Simulation summary

1. ScMnGa in Imma: DFT (r2SCAN) interband ε2 (3 eV) 11, interband ε2 (5 eV) 11
2. BiCoO(PO4) in P21/c: r²SCAN+U hole mass (at 2° from the normal to the bc plane) 9.6 m_e, hole mass (along b) 13 m_e, hole mass (at 2° from c) 17 m_e